Simulation summary

crystal & symmetry & method & remark & energy of mixing from Sr3ZrTi2O9 and Sr3ZrHf2O9 in the Cmmm structure [meV/atom] \\
\hline
Sr$_3$ZrHfTiO$_9$ & No. 38 & r2SCAN & doubtful: the cell and its end members may not have kept one structure & 0.202 \\